We ran HSE06 on r²SCAN geometries on SiGe (F-43m) with Bi on 1.56% of the Si sites (3.7×10²⁰ cm⁻³) (ordered alloy, periodic array of neutral dopants, at the undoped r2SCAN lattice, no spin-orbit coupling) (remark: not checked against measurements) and found that its v_doped/v_undoped (band velocity at the Fermi surface, supercell folding corrected) is 0.96, its unfolded spectral weight at the Fermi wave vector k_F is 76 %, its Bi contribution to the band at the Fermi level is 6.9 % and its fraction of the band on the replaced host atom prior to doping, at the Fermi surface is 0.7 %.